Computed values

| Crystal | System | Theory | Remark | Cl 2p3/2 BE shift (reference: Cl attached to Al in AlCl3 vapor) [eV] | Initial-state component of the Cl 2p3/2 binding energy shift with respect to Cl bound to Al in gaseous AlCl3 [eV] | Final-state contribution to the Cl 2p3/2 core-level shift relative to Cl bonded to Al in gas-phase AlCl3 [eV] |
|---|---|---|---|---|---|---|
| OH-terminated m-HfO2(001) (7.6 bridging OH nm⁻²) | Cl atom (in AlCl2; bonded to Al) of reacted AlCl3 (split into AlCl2 (on Hf and O) and Cl (on Hf)), areal coverage of 0.95 per square nanometer | r2SCAN ΔSCF on r2SCAN+rVV10 geometries | not checked against measurements; other products may be lower | -2.93 | -1.82 | -1.11 |